Cd2HF3 (#224) was studied in PBE (remark: doubtful: it includes the strain energy of another functional's geometry), where its energy of mixing from CdF2 and CdH2 in the Fm-3m structure equals -2.822 meV/atom.